DFT results

With AM05, we obtain for Au3CdSn [P3m1, No. 156] (remark: doubtful: it includes the strain energy of another functional's geometry) a formation energy from the elements of -0.1 eV atom⁻¹.
With LDA, we obtain for ScAlN2 [Cm, No. 8] (remark: doubtful: it includes the strain energy of another functional's geometry) a formation energy from the elements of -1.9 eV atom⁻¹.
With rev-vdW-DF2, we obtain for BeSrF4 [Pmmn, No. 59] a formation energy from the elements of -3.8 eV atom⁻¹.
Calculations on Ti2SSe2Te [P-3m1] with PBE+D3(BJ) yield a formation energy from the elements of -1.0 eV atom⁻¹.